First-principles data

r2SCAN ΔSCF on r2SCAN+rVV10 geometries gives a Cl atom (bonded to Nb; Cl-Nb 2.36 Å; one of 4 alike) of intact adsorbed NbCl5 on α-cristobalite SiO₂(101) surface with 4.9 single silanol groups per nm² (adsorbate coverage of 0.61 per nm²) (remark: not checked against measurements) a core-level Cl 2p3/2 binding-energy shift (relative to Cl bonded to Nb in gaseous NbCl5, a mean over 5 such atoms) of -1.16 eV, an initial-state part of the Cl 2p3/2 shift (relative to Cl bonded to Nb in gaseous NbCl5, a mean over 5 such atoms) of -0.53 eV and a final-state (screening) part of the Cl 2p3/2 shift (relative to Cl bonded to Nb in gaseous NbCl5, a mean over 5 such atoms) of -0.63 eV.
r2SCAN+rVV10 with HSE06 band edges predicts that Br on S's site in wurtzite CdS (space group P63mc) (in the growth that favours it most, with chemical potentials relative to the elements of -1.57 eV for Br and -1.57 eV for S) (remark: not checked against measurements) has a formation energy with Fermi level at valence band top (charge +1) of -1.41 eV and a formation energy with Fermi level in mid gap of -0.29 eV.
harmonic transition-state theory on rev-vdW-DF2 predicts that the surface dissociation step HfNF₃* + * → HfNF₂* + F* on Hf/N-terminated HfN(100) (remark: this method missed its lab check on barriers) has a log10 of the forward rate constant in s⁻¹ (200 °C) of -0.1, a log10 of the forward rate constant in s⁻¹ (300 °C) of 2.2, a log10 of the forward rate constant in s⁻¹ (400 °C) of 3.8 and a log10 of the backward rate constant in s⁻¹ (300 °C, per site at unit coverages) of 6.9.
r2SCAN + T-matrix predicts that Y on Si's site in diamond cubic Si (space group Fd-3m) (charge +1, Y relaxed off the site) (remark: not checked against measurements; rough, as its electronic state depends on the k-points; sensitive to a small gap between the defect's levels) has a lowest resonant phonon-scattering frequency (sharp or broad, from the scattering phase shifts) of 1.7 THz.
r²SCAN predicts that P_{Ge}-V_{Ge} in alpha-quartz GeO₂ (space group No. 152) (charge -3, atom: O with 1 P at 1.47 Å, 1.5 Å from the defect) has a Bader charge of O (ground state) of -1.48 e and a change in the Bader charge of O (from the perfect crystal) of -0.22 e.
r2SCAN+rVV10 gives a C atom (bonded to 3 H and O) of intact adsorbed Hf(MeCp)2Me(OMe) on adsorbate-free Mo (110) facet (adsorbate coverage of 0.65 per nm²) (remark: partly dissociated, with a bond stretched by over 18%; at best metastable, as a reacted form is lower) a shortest bond length C-H of 1.09 Å, a longest bond length C-H of 1.10 Å, a bond length C-O of 1.42 Å and a height above the adsorbate-free surface's top heavy atom of 3.1 Å.
harmonic transition-state theory on RPBE//rev-vdW-DF2 predicts that Ru(tmm)(CO)₃* → Ru(CO)₃* + tmm* on Ru(101̄5) precovered with 11.8 H per nm² (1.69 nm² cell, tmm: trimethylenemethane) (remark: may be too fast, as any rise to the separated fragments isn't counted) has a log10 of the reaction probability per collision from the gas (300 °C, if the layer doesn't block it) of -9.7.
HSE06 on r2SCAN geometries predicts that an O atom (bonded to 3 Ga at 1.85 to 1.93 Å) in non-crystalline Ga-Zn oxide of metal composition Ga:Zn = 2:1 (pristine, quenched model 4) (remark: such values missed their lab check; a learned potential made the glass) has a quadrupole coupling C_Q of ¹⁷O of 5.30 MHz.
harmonic transition-state theory on r2SCAN+rVV10//rev-vdW-DF2 gives the decomposition of SiHI₂* to SiI₂* + H* over silicon-terminated Mo₃Si(110) with preadsorbed nitrogen (14.8 atoms/nm²) (in-plane cell area 1.35 nm²) (remark: the same calculation in rev-vdW-DF2 missed its lab check on clean surfaces' barriers; the surface itself rearranges; the layer rearranges into a lower form than its reference; the layer has a lower arrangement that the search missed; counts from the reactant's rearranged layer; the top may be too high, as its layer is in a higher form than the reactant's; may include a further rebuilding of the surface) a log10 of the forward rate constant in s⁻¹ (200 °C) of 6.9, a log10 of the forward rate constant in s⁻¹ (300 °C) of 8.1 and a log10 of the forward rate constant in s⁻¹ (400 °C) of 8.9.
r2SCAN on HSE06 geometries predicts that Al_{Ga}-Ca_{Ga} in hexagonal GaN (charge 0, spin 1/2, about C1 symmetry, nucleus: Ca with 4 N at 2.20 to 2.26 Å, part of the defect, 2.26 Å from the atom with the most spin) has a quadrupole coupling eQVzz/h of ⁴³Ca of -2.67 MHz and a net spin on the atom (in its Voronoi cell) of 0.037 electrons.
r²SCAN gives a Ga atom (bonded to 4 O; to 5 O without the defect; 3.40 Å from the defect) at an O vacancy (charge +2; the missing O was bonded to 1 In and 2 Ga; nearest metals In at 1.9 Å, Ga at 2.0 Å, Ga at 2.6 Å, Ga at 2.7 Å and In at 3.3 Å) in non-crystalline In-Ga oxide of metal composition In:Ga = 1:5 (remark: such values missed their lab check; a learned potential made the glass; includes a lasting rearrangement of the glass) a quadrupole coupling C_Q of ⁷¹Ga of -19.2 MHz and a field-gradient asymmetry η of 0.67.
PBEsol ΔSCF on r2SCAN+rVV10 geometries predicts that an N atom (in C6H18N3Zr; bonded to 2 C and Zr, and to Ti of the surface; one of 2 alike) of the adsorbed product of the step O-H* + Zr(NMe2)4 → O-Zr(NMe2)3* + HNMe2 on TiO₂(001) (anatase, hydroxylated, terminal OH at 4.7 nm⁻²) (adsorbate coverage of 0.78 per nm²) (remark: its lab check passed, but had no case like this; the real surface's full reconstruction is left out; the product may have lower forms) has a core-level N 1s binding energy (from the vacuum level of the adsorbate-free surface, calibrated to one measured line) of 403.55 eV.
rev-vdW-DF2 predicts that ZnEt2 adsorbed on TiN(111), with a full layer of F in the places of the next N (associative (non-dissociative) adsorption at 1.08 nm⁻²) (remark: not checked against measurements; an idealized termination) has an adsorption energy (negative if bound) of -0.39 eV.
HSE06+rVV10 on r2SCAN+rVV10 geometries gives Zr adatom on a free-standing InSe monolayer containing a single top-layer Se vacancy (remark: the same calculation in r2SCAN+rVV10 missed its lab check) a binding energy (at its deepest site, against the free atom, positive if bound) of 5.63 eV, an energy relative to the free atom (at the transition state for passing through) of -3.85 eV, an energy relative to an adatom on the pristine sheet (at its deepest site) of -3.68 eV and an energy relative to an adatom on the pristine sheet (at the transition state for passing through) of -1.90 eV.
PBEsol on rescaled r2SCAN geometries gives decohesion between adjacent (100) planes in As1 In1 (space group No. 216) (cleaved between atomic layers 1.53 Å apart, one surface In-terminated and the other As-terminated) (remark: not checked against measurements; may be of another magnetic state) a peak traction (in rigid separation, estimated at r2SCAN's peak opening) of 17.8 GPa.
r2SCAN+rVV10 gives cubic rocksalt (B1) AlN with indium and lutetium substituting 4.17% and 4.17% of the cations, respectively (fully relaxed, single Al₄₄In₂Lu₂N₄₈ SQS) an effective coordination number of Al of 5.9, a mean bond length of Al of 2.035 Å, an effective coordination number of Lu of 6.0, a mean bond length of Lu of 2.193 Å, an effective coordination number of In of 6.0 and a mean bond length of In of 2.179 Å.
HISS predicts that an O vacancy near the interface of amorphous Al2O3 on β-Ga2O3(-201) (5.0 Å into the amorphous Al2O3 from interface 1, at a site bonded to 3 Al) (remark: one site in one model; one charge is only metastable; a lower structure may be missing; the same calculation in HSE06 missed its lab check) has a transition level above valence band of β-Ga2O3 (+2/+1) of 5.72 eV.
r2SCAN ΔSCF on r2SCAN+rVV10 geometries gives a C atom (bonded to 3 H and N; one of 8 alike) of intact adsorbed Zr(NMe2)4 on pristine β-Si₃N₄(0001) (adsorbate coverage of 0.67 per nm²) (remark: not checked against measurements; the surface is metastable, as it has a lower form; partly dissociated, with a bond stretched by over 18%) a core-level C 1s binding-energy shift (relative to C bonded to 3 H and N in gaseous Zr(NMe2)4, a mean over 8 such atoms) of 0.38 eV, an initial-state part of the C 1s shift (relative to C bonded to 3 H and N in gaseous Zr(NMe2)4, a mean over 8 such atoms) of 1.38 eV and a final-state (screening) part of the C 1s shift (relative to C bonded to 3 H and N in gaseous Zr(NMe2)4, a mean over 8 such atoms) of -1.00 eV.
r²SCAN gives an O atom (bonded to 2 Ga and 1 Zn; 3.18 Å from the defect) at an O vacancy (charge +2; the missing O was bonded to 3 Ga; nearest metals Ga at 1.8 Å, Ga at 1.8 Å, Ga at 2.3 Å, Zn at 3.3 Å and Zn at 3.4 Å) in non-crystalline Ga-Zn oxide of metal composition Ga:Zn = 1:1 (remark: such values missed their lab check; a learned potential made the glass; includes a lasting rearrangement of the glass) a quadrupole coupling C_Q of ¹⁷O of 5.25 MHz and a field-gradient asymmetry η of 0.40.
r²SCAN gives O at the Σ17 (530)[001] symmetric tilt grain boundary in bcc W (one solute atom per 0.88 nm²) (remark: not checked against measurements) a free-surface segregation energy from an interstitial site in bulk W (negative if bound) (solute at its most stable site on either fracture surface) of -5.85 eV.
HSE predicts that Ga_{Si}-Oᵢ in 4H-SiC (lowest formation energy configuration for each q) (remark: the pair may not be bound; not checked against measurements) has a lowest principal value of the elastic dipole (positive if it expands the crystal) (charge -1, Fermi level at the valence band top) of 12.5 eV, a middle principal value of the elastic dipole (positive if it expands the crystal) (charge -1, Fermi level at the valence band top) of 13.3 eV and a highest principal value of the elastic dipole (positive if it expands the crystal) (charge -1, Fermi level at the valence band top) of 37.7 eV.
rev-vdW-DF2 predicts that the band of the antisymmetric N-C stretch of CH3 bonded to N (one mode per cell) at the reacting site after the step SiMe3(NMe2) → SiMe3* + NMe2* on bare AlN(101̄0) surface with no adsorbates (in-plane cell area of 0.9 nm²) (remark: not checked against measurements; the product may have lower forms) has an infrared intensity (per cell, field normal to the surface) of 0.2 km/mol.
r²SCAN predicts that an O atom (bonded to 2 In and 1 Zn; 3.69 Å from the defect) at an O vacancy (charge +2; the missing O was bonded to 3 In and 1 Zn; nearest metals Zn at 2.0 Å, In at 2.2 Å, In at 2.6 Å, Zn at 2.8 Å and In at 3.2 Å) in amorphous In-Ga-Zn oxide (In:Ga:Zn = 2:1:2) (remark: such values missed their lab check; a learned potential made the glass; the sign means little, as η is near 1) has a quadrupole coupling C_Q of ¹⁷O of -3.85 MHz and a field-gradient asymmetry η of 0.96.
r2SCAN+rVV10//rev-vdW-DF2 predicts that cyclo[CH2CH2CH2CHCH2CH2CHCH] adsorbed on Al/Cu-terminated η2-CuAl(001) (axes b < c < a) (remark: the same calculation in rev-vdW-DF2 missed its lab check) has a formation energy (against CH4(g) and H2(g)) of 7.12 eV.